Simulation summary

* wurtzite GaN (space group P63mc), Sr on Ga's site, charge 0, spin 1/2, about Cs symmetry, nucleus: Ga with 4 N at 1.94 to 2.00 Å, 4.94 Å from the atom with the most spin: HSE06 (remark: the isotropic part lacks core polarization) ⁶⁹Ga principal hyperfine coupling constant (smallest in magnitude) -4.35 MHz, ⁶⁹Ga A-tensor eigenvalue of intermediate magnitude -4.82 MHz, largest-magnitude principal value of the ⁶⁹Ga hyperfine tensor -4.89 MHz